{"compound": "Li3GaGe2", "space_group": "Cmcm", "method": "rev-vdW-DF2", "mass density [g/cm^3]": 3.91, "energy relative to competing phases [meV per atom]": 50, "DOS at EF [per eV per atom]": 0.24}
{"compound": "Li2NiO3", "space_group": "C2/m", "method": "r²SCAN+U", "mass density [g/cm^3]": 4.24, "energy relative to competing phases [meV per atom]": -43}
{"compound": "Ba5PrCoHf5O18", "space_group": "R3", "method": "r²SCAN+rVV10", "mass density [g/cm^3]": 8.00, "energy relative to competing phases [meV per atom]": 68}
{"compound": "Sr5Ge2N6", "space_group": "C2/c", "method": "r²SCAN", "mass density [g/cm^3]": 4.88, "energy relative to competing phases [meV per atom]": -24, "E_coh [eV atom⁻¹]": 4.30}
{"compound": "Mn3Fe2", "space_group": "P4_132", "method": "r²SCAN", "mass density [g/cm^3]": 7.00, "energy relative to competing phases [meV per atom]": 106, "E_coh [eV atom⁻¹]": 3.70, "DOS at EF [per eV per atom]": 0.83}
{"compound": "CaNb3In2", "space_group": "P4/mmm", "method": "r²SCAN", "mass density [g/cm^3]": 7.04, "energy relative to competing phases [meV per atom]": 81, "E_coh [eV atom⁻¹]": 4.57, "DOS at EF [per eV per atom]": 0.47}
{"compound": "Mg2SbN", "space_group": "P2/m", "method": "r²SCAN", "mass density [g/cm^3]": 4.35, "energy relative to competing phases [meV per atom]": 56, "E_coh [eV atom⁻¹]": 3.33, "DOS at EF [per eV per atom]": 0.13}
{"compound": "Ta2VW2C2", "space_group": "I4/mmm", "method": "GGA-PBEsol", "mass density [g/cm^3]": 14.94, "energy relative to competing phases [meV per atom]": 127, "DOS at EF [per eV per atom]": 0.52}
{"compound": "Hf2Nb9Tc", "space_group": "Pmm2", "method": "r²SCAN", "mass density [g/cm^3]": 9.79, "energy relative to competing phases [meV per atom]": 30, "E_coh [eV atom⁻¹]": 6.47, "DOS at EF [per eV per atom]": 1.20}
{"compound": "K3SbTe3", "space_group": "P2_13", "method": "r²SCAN+rVV10", "mass density [g/cm^3]": 3.78, "energy relative to competing phases [meV per atom]": -56, "E_coh [eV atom⁻¹]": 2.80}
{"compound": "Po2Te3", "space_group": "P3_121", "method": "GGA-PBEsol", "mass density [g/cm^3]": 7.90, "energy relative to competing phases [meV per atom]": -4, "DOS at EF [per eV per atom]": 0.01}
{"compound": "Ag3Au3Nb2Te8", "space_group": "R3m", "method": "r²SCAN+rVV10", "mass density [g/cm^3]": 7.12, "energy relative to competing phases [meV per atom]": 18, "E_coh [eV atom⁻¹]": 3.62}
{"compound": "ScGe2", "space_group": "Cmcm", "method": "r²SCAN", "mass density [g/cm^3]": 5.72, "energy relative to competing phases [meV per atom]": 21, "E_coh [eV atom⁻¹]": 4.50, "DOS at EF [per eV per atom]": 0.37}
{"compound": "TiNb2Mo3Ga2", "space_group": "C2", "method": "r²SCAN", "mass density [g/cm^3]": 8.64, "energy relative to competing phases [meV per atom]": 75, "E_coh [eV atom⁻¹]": 5.25, "DOS at EF [per eV per atom]": 0.95}
{"compound": "CsAl3Te5", "space_group": "P2_1/c", "method": "r²SCAN+rVV10", "mass density [g/cm^3]": 4.27, "energy relative to competing phases [meV per atom]": -7, "E_coh [eV atom⁻¹]": 3.47}
{"compound": "MgSb", "space_group": "Pbca", "method": "r²SCAN+rVV10", "mass density [g/cm^3]": 4.31, "energy relative to competing phases [meV per atom]": 43, "E_coh [eV atom⁻¹]": 2.66}